Simulation summary

According to r²SCAN, an H atom (of a hydroxyl; nearest O at 0.980 and 1.93 Å; its O has Ga at 1.87 Å (which has 4 O), In at 2.22 Å (6 O)) at interstitial H (charge +1; as a hydroxyl; nearest metals Ga at 2.4 Å, In at 2.7 Å, Ga at 2.8 Å, Zn at 2.9 Å and Ga at 2.9 Å) in a-InGaZnO4 at a low density of 5.53 g/cm³ (remark: such values missed their lab check, which had only other elements; a learned potential made the glass) has a ²H NMR quadrupolar coupling parameter C_Q of 0.247 MHz and an asymmetry parameter η of the electric field gradient tensor of 0.06.